DFT results

## Cr3V2 in I4/mmm
r²SCAN results
CIE 1976 lightness: 79
CIELAB red-green coordinate a*: -2
b* coordinate in CIELAB colour space: -1
colour coordinate C* (CIELAB): 2

## NaMnBr3 in R-3
r2SCAN+U+rVV10 shifted to the HSE06 gap results
n∞: 1.84
electronic part of the relative permittivity (εel): 3.37
refractive index n (λ = 589 nm): 1.87
birefringence Δn at long wavelengths: 0.011
Δn at 589 nm: 0.012
Abbe no.: 31

## PtPd3La2Ge4 in P-4m2
r²SCAN results
absorption cross section per particle volume (C_abs/V) for a small sphere immersed in water, 400 to 700 nm: 24 μm²/μm³
absorption cross section per particle volume (C_abs/V) for a small sphere immersed in water, 700 to 1350 nm: 6.5 μm²/μm³

## InFeF6 in P-31c
HSE results
theoretical band-gap energy: 5.39 eV

## EuCs2P2O7 in C2/c
r²SCAN results
V/N: 17.4 Å^3/atom

## SnFeF6 in P-1
r2SCAN+U shifted to the HSE06 gap results
real part of the refractive index at 589 nm with the electric field 51° off the a axis: 1.50
index of refraction at 589 nm along a principal axis tilted 30° from b: 1.51
n at 589 nm along the indicatrix axis 35° from the crystallographic c axis: 1.51

## CaAuSn in Pnma
r²SCAN results
resistivity × MFP, worst axis: 46.2 ×10⁻¹⁶ Ω m²

## Ba2Mo15Se19 in R-3c
r²SCAN results
ΔEf: -0.83 eV/atom